Simulation summary

Compound	Symmetry	System	Functional	Remark	Result
cubic Ir (iridium)	Fm-3m, #225	bound vacancy–chlorine pair, equilibrium vacancies, 1 bar Cl2, compound formation excluded	PBEsol on rescaled r2SCAN geometries	not checked against measurements	log10 of the chlorine solubility (atoms per host atom) at 100 °C -59.5; log10 of the chlorine solubility (atoms per host atom) at 400 °C -34.5; log10 of the chlorine solubility (atoms per host atom) at 800 °C -22.8
tetragonal ZrO2 (zirconia)	P42/nmc, #137	tetragonal structure, in shear on (011) along [100], other stresses relaxed	DFT-r2SCAN	-	E_strain at shear strain γ = 5.2% 3.2 meV per atom; E_strain at shear strain γ = 7% 0.9 meV per atom
diamond-cubic germanium	Fd-3m, #227	S–vacancy pair, at the measured lattice, charge -2, atom: S with 3 Ge at 2.41 to 2.42 Å, part of the defect	r2SCAN ΔSCF	such values missed their lab check, which had only other elements; one k-point can split like atoms by about 0.3 eV	initial-state term of ΔE_B(S 2p) (reference: S on the Ge site, defect charge 0) -0.03 eV
the reaction PF* → F* + P* on Mo(110)	-	-	harmonic transition-state theory on rev-vdW-DF2	this method missed its lab check on barriers	lg(k_fwd/s⁻¹) at 200 °C 7.2; lg(k_fwd/s⁻¹) at 300 °C 8.1; lg(k_fwd/s⁻¹) at 400 °C 8.8; log10(k_rev/s⁻¹) at 300 °C, per site at unit coverages -1.1
single Rh atom adsorbed at the B step edge (triangular microfacet) of Cu(111)	-	-	RPBE	the same calculation in r2SCAN+rVV10 missed its lab check on barriers; the adatom is metastable, as it's lower once it enters or rearranges the surface	terrace hopping barrier, upper terrace 0.062 eV; step-edge diffusion barrier (hopping along the step's foot) 0.379 eV; step-descent barrier by hopping, from the upper step edge 0.821 eV; Ehrlich–Schwoebel barrier for hopping (step-descent saddle energy minus terrace saddle energy) 0.684 eV; step-down diffusion barrier via atomic exchange, relative to the upper-edge site 0.015 eV; step-edge (Ehrlich–Schwoebel) barrier for interlayer exchange, descent saddle minus terrace saddle -0.121 eV
H-transfer step from adsorbed CH3N(CH)CHCN(CH2)CH3 to the Co(0001) surface, CH3N(CH)CHCN(CH2)CH3* → CH3N(C)CHCN(CH2)CH3* + H*	-	-	optB88-vdW//rev-vdW-DF2	not checked against measurements	reaction energy relative to isolated adsorbed species, without coadsorbate interactions -0.35 eV
InGaZnO4 in the amorphous state	-	O atom (bonded to 1 In, 1 Ga and 2 Zn; to 1 In, 1 Ga and 1 Zn without the defect; 2.76 Å from the defect) at an O vacancy (charge 0; the missing O was bonded to 1 In and 3 Zn; nearest metals In at 1.6 Å, Zn at 1.8 Å, Zn at 2.2 Å, Zn at 2.6 Å and In at 3.2 Å)	LAK on r2SCAN geometries	such values missed their lab check; a learned potential made the glass	¹⁷O quadrupole coupling constant (C_Q) 3.18 MHz
loss of one H atom from adsorbed HN(CH3)2 to the Al/Sc-terminated Al3Sc(111) surface, leaving N(CH3)2* and H*	-	-	rev-vdW-DF2	not checked against measurements	reaction energy relative to isolated adsorbed species, without coadsorbate interactions -0.07 eV
Hf(NEtMe)4 adsorbed on bare monoclinic HfO2(-111)	-	adsorbed as the whole molecule, 0.76 per square nanometre	ωB97M-V//r2SCAN+rVV10	not checked against measurements	E_ads (negative for stable adsorption) -4.17 eV
Ga(OH)2(H2O)–PH2 + H2O (aqueous Ga–P cleavage, GaP cluster model)	-	+3 explicit H2O, pure H2O, hydrolysis	ωB97M-V/SMD//B3LYP-D4	this method missed its lab check; the metal has fewer neighbors than in many solids, so may react far more easily than its film; the metal may hold too few waters; ωB97M-V's barriers on metals are below measured ones	gas-phase electronic energy term in the Gibbs free energy barrier ΔG‡ at 25 °C 115.0 kJ mol⁻¹; implicit solvation term in ΔG‡ (25 °C) -31.9 kJ mol⁻¹; zero-point energy contribution to the Gibbs free energy of activation at 25 °C -13.5 kJ mol⁻¹; thermal enthalpy part of the Gibbs energy barrier at 25 °C -2.2 kJ mol⁻¹; −TΔ‡S (25 °C) 4.5 kJ mol⁻¹
InGaZnO4 (space group R3m) doped with 3.1×10²¹ cm⁻³ S on 6.25% of the O sites	-	crystal with Ga and Zn in separate layers, periodic array of neutral dopants, site beside 1 Ga and 3 Zn, at the undoped r2SCAN lattice, site symmetry 3m, no spin-orbit coupling	HSE06 on r2SCAN geometries	not checked against measurements; another form is close in energy, and other methods may prefer it	number of free carriers per dopant atom in the host bands 0.00; calculated doped-supercell band gap (filled to empty bands, sampled k-points) 2.535 eV
hydroxylated α-Al2O3(0001) with 15.3 bridging OH/nm²	-	reaction O-H* + O-Mg(C5H5)* → (O)2Mg* + CpH (later ligand exchange; following O-H* + MgCp2 → O-Mg(C5H5)* + CpH; the grafted Mg is bonded to one O and two OH of the surface), lateral cell area of 1.37 nm²	transition-state theory on ωB97M-V//r2SCAN+rVV10	r2SCAN+rVV10 missed its lab check on barriers; the products lie above the transition state	log10 of k in 1/s for the activated step at a temperature of 100 °C 0.1; log10 of k in 1/s for the activated step at a temperature of 200 °C 2.7; log10 of k in 1/s for the activated step at a temperature of 300 °C 4.4; log10 of k in 1/s for the activated step at a temperature of 400 °C 5.6
dissociation of an isolated GaHI2 molecule into GaI2 and H⁻ upon capture of a free electron	-	-	B2GP-PLYP-D3(BJ)//ωB97X-D3(BJ)	not checked against measurements	0 K thermochemical limit for the reaction 2.43 eV
amorphous In-Ga-Zn oxide (In:Ga:Zn = 1:4:1)	-	O atom (bonded to 2 In and 2 Ga; to 1 In and 2 Ga without the defect; 2.44 Å from the defect) at interstitial H (charge -1; as H on metal; nearest metals Ga at 1.6 Å, Ga at 2.2 Å, Ga at 3.2 Å, Ga at 3.3 Å and In at 3.4 Å)	DFT-r2SCAN	not checked against measurements; a learned potential made the glass; usually not the lowest form at this charge; includes a lasting rearrangement of the glass; without the cell's charged background, about 0.2 eV higher per unit of positive charge; with the core hole its sign may differ	initial-state contribution to the O 1s binding energy shift from the average over O atoms in the defect-free film -0.23 eV; O 1s binding energy shift without final-state effects, relative to the same atom in the absence of the defect 0.00 eV
zinc-blende gallium arsenide	F-43m, #216	substitutional Sc on the Ga site, defect conc. 1E20/cm³, charge 0	HSE06 (partly with r2SCAN force constants) + T-matrix and Boltzmann transport	the same calculation in r2SCAN missed its lab check; from a small supercell, whose images affect the defect strongly	lattice thermal conductivity κ_L at 300 K in the mass-only approximation for defect scattering 43.6 W/m-K; κ_L (300 K, defect IFC perturbation only) 27.4 W/m-K
single iron adatom on suspended monolayer MoS2 (1H polytype) without defects	-	where the atom settles on the sheet	r2SCAN+rVV10	-	Fe Bader charge 0.72 e; Hirshfeld-partitioned spin magnetization on Fe 2.40 μB; total spin moment of the cell 2 μB; shortest Fe–S distance d_min 2.15 Å; shortest Fe–Mo distance d_min 2.52 Å